Computed values

Formula & Symmetry & System & Theory & Longest Sm–X distance (X = first-shell neighbor) [Å] \\
\hline
Br2 O2 Sm1 Y1 & Imma & +0.5% equibiaxial strain in (001) & rVV10 & 2.326 \\